formula  space group  case  functional  remark  result
SnW<sub>2</sub>TaS<sub>8</sub>  -  ultrathin sheet  HSE12s  -  DOS near E<sub>F</sub> (about ±0.4 eV) 0.227 states/eV per atom
Ga<sub>2</sub>BaSi<sub>2</sub>  Cmcm  neutral oxygen at an interstitial site, 30-atom supercell  vdW-DF-cx  -  DOS near E<sub>F</sub> (about ±0.4 eV) 0.178 states/eV per atom
ZrY<sub>2</sub>CaP<sub>4</sub>  P2/m  titanium replacing zirconium, 1/4 substitution  MS-B86bl  -  DOS near E<sub>F</sub> (about ±0.4 eV) 0.154 states/eV per atom
Al<sub>2</sub>Co<sub>4</sub>SiGe<sub>3</sub>  Cm  -  r2SCAN  -  DOS near E<sub>F</sub> (about ±0.4 eV) 0.371 states/eV per atom; ΔE<sub>mix</sub> vs. P-3m1 Co<sub>2</sub>AlSi<sub>2</sub> and P-3m1 Co<sub>2</sub>AlGe<sub>2</sub> 8.308 meV per atom
Nb<sub>5</sub>Ba<sub>2</sub>O<sub>9</sub>  P4/mmm  hafnium replacing niobium (4-fold site), x_Hf = 10%  AM05  -  DOS near E<sub>F</sub> (about ±0.4 eV) 0.243 states/eV per atom
dicalcium cuprate  Immm  zirconium replacing copper, x_Zr = 11.1%  PBEsol  -  DOS near E<sub>F</sub> (about ±0.4 eV) 0.200 states/eV per atom
Ni<sub>3</sub>ZrGe<sub>2</sub>  P6<sub>3</sub>/mmc  neutral zirconium vacancy, 36-atom supercell  r2SCAN  -  DOS near E<sub>F</sub> (about ±0.4 eV) 0.590 states/eV per atom
MoPt2-type Pt<sub>2</sub>W  -  -  PBEsol  -  DOS near E<sub>F</sub> (about ±0.4 eV) 0.517 states/eV per atom
Zn<sub>5</sub>Au<sub>6</sub>Mg  C2/m  neutral zinc vacancy (site 3 of 3), 24-atom supercell  PBEsol  doubtful  DOS near E<sub>F</sub> (about ±0.4 eV) 0.250 states/eV per atom
MgMn6P4  P-6m2  neutral P vacancy (9-fold site), 33-atom cell  r2SCAN+rVV10  -  DOS near E<sub>F</sub> (about ±0.4 eV) 0.490 states/eV per atom; spin polarisation in the vicinity of the Fermi level 1.66 %; net μ<sub>spin</sub> per cell 44.67 Bohr magnetons; highest spin magnetic moment among all atomic sites 2.782 Bohr magnetons
HfTaSi2C4  P3m1  N substituting for C (next to 3 Hf and 1 Ta), 6.25% N  PBEsol+SOC  -  DOS near E<sub>F</sub> (about ±0.4 eV) 0.245 states/eV per atom
Cd3SnSe4  P4/mmm  neutral Sn vacancy, 32-atom cell  v2-sregTM  -  DOS near E<sub>F</sub> (about ±0.4 eV) 0.150 states/eV per atom
ScY<sub>3</sub>Ca<sub>4</sub>Te<sub>8</sub>  R-3m  zirconium replacing yttrium, 1/6 substitution  r2SCAN  -  DOS near E<sub>F</sub> (about ±0.4 eV) 0.438 states/eV per atom
Sn<sub>3</sub>Ga<sub>8</sub>Ca<sub>4</sub>Ge  I4/mmm  -  OFR2  -  DOS near E<sub>F</sub> (about ±0.4 eV) 0.451 states/eV per atom
MgTi2Nb  P4/mmm  Hf substituting for Ti, 1 in 16  r2SCAN  -  DOS near E<sub>F</sub> (about ±0.4 eV) 1.228 states/eV per atom
Sc4BBi2  I4/mmm  Si substituting for Bi, 1 in 10  r2SCAN  -  DOS near E<sub>F</sub> (about ±0.4 eV) 0.557 states/eV per atom
NiRh<sub>2</sub>Ta  P4/mmm  -  PBEsol  -  DOS near E<sub>F</sub> (about ±0.4 eV) 0.666 states/eV per atom
hexagonal Pd<sub>2</sub>Ge  P-62m  bismuth replacing germanium (site 1 of 2), x_Bi = 16.7%  PBEsol  -  DOS near E<sub>F</sub> (about ±0.4 eV) 0.218 states/eV per atom
CaCuO2  P4/mmm  -  PBEsol+U  -  DOS near E<sub>F</sub> (about ±0.4 eV) 0.174 states/eV per atom
Ru2B3  P63/mmc  Fe substituting for Ru, 1 in 16  r2SCAN  -  DOS near E<sub>F</sub> (about ±0.4 eV) 0.213 states/eV per atom
Au2AgAlTe4  I-42m  -  PBEsol  -  DOS near E<sub>F</sub> (about ±0.4 eV) 0.513 states/eV per atom
RhIr<sub>4</sub>Y<sub>2</sub>B<sub>4</sub>  Fmmm  neutral rhodium-on-iridium antisite defect (site 1 of 2), 33-atom supercell  r2SCAN+SOC  -  DOS near E<sub>F</sub> (about ±0.4 eV) 0.265 states/eV per atom
fluorite-type purple gold  -  mercury replacing aluminum, 1/16 substitution  PBEsol  -  DOS near E<sub>F</sub> (about ±0.4 eV) 0.299 states/eV per atom
Zn<sub>2</sub>Eu  Imma  -  r2SCAN  -  DOS near E<sub>F</sub> (about ±0.4 eV) 1.692 states/eV per atom; spin polarisation in the vicinity of the Fermi level 67.26 %; highest spin magnetic moment among all atomic sites 6.902 Bohr magnetons
CsCl-type FeCo  -  cadmium replacing iron, 1/16 substitution  MS-PBEl  -  DOS near E<sub>F</sub> (about ±0.4 eV) 0.448 states/eV per atom; spin polarisation in the vicinity of the Fermi level -33.04 %; net μ<sub>spin</sub> per cell 71.88 Bohr magnetons; highest spin magnetic moment among all atomic sites 2.968 Bohr magnetons
Ti<sub>6</sub>N<sub>5</sub>  C2/m  neutral nitrogen self-interstitial, 33-atom supercell  r2SCAN  -  DOS near E<sub>F</sub> (about ±0.4 eV) 0.415 states/eV per atom
Pt9ZnSn2  P4/mmm  neutral Sn-on-Pt antisite (site 4 of 4), 24-atom cell  HSE06  -  DOS near E<sub>F</sub> (about ±0.4 eV) 0.216 states/eV per atom
Ca2RhGeSn  C2/m, no. 12  neutral Va_{Ge}, 30-site supercell  PBEsol  -  DOS near E<sub>F</sub> (about ±0.4 eV) 0.534 states/eV per atom
FeBaSi<sub>3</sub>  I4mm  neutral iron vacancy, 25-atom supercell  r2SCAN  -  DOS near E<sub>F</sub> (about ±0.4 eV) 0.534 states/eV per atom
AlTi<sub>3</sub>C  R-3m  lead replacing titanium, 1/21 substitution  HSE03  -  DOS near E<sub>F</sub> (about ±0.4 eV) 0.558 states/eV per atom
CoRh<sub>2</sub>ScC  P4/mmm  palladium replacing rhodium, 1/12 substitution  PBEsol  -  DOS near E<sub>F</sub> (about ±0.4 eV) 0.419 states/eV per atom
GaZnFe<sub>2</sub>  P4/mmm  neutral iron vacancy, 32-atom supercell  r2SCAN  -  DOS near E<sub>F</sub> (about ±0.4 eV) 0.505 states/eV per atom; spin polarisation in the vicinity of the Fermi level -31.18 %; net μ<sub>spin</sub> per cell 38.64 Bohr magnetons; highest spin magnetic moment among all atomic sites 2.780 Bohr magnetons